At the r2SCAN+rVV10 level, Si2Cl6 adsorbed on hydroxylated monoclinic HfO2(001), with 7.6 bridging OH per nm² (coverage 0.95 per nm², intact) (remark: partly dissociated, with a bond stretched by over 18%) shows a shortest interfacial Cl-Hf bond, adsorbate Cl to substrate Hf of 2.75 Å, a shortest interfacial Si-O bond, adsorbate Si to substrate O of 1.65 Å, a shortest O-H···Cl hydrogen bond length, from surface H to acceptor Cl of 2.29 Å, a largest change in Si-Cl bond length on adsorption of 0.417 Å and a largest-magnitude change in Si-Si bond length on adsorption (signed) of 0.032 Å.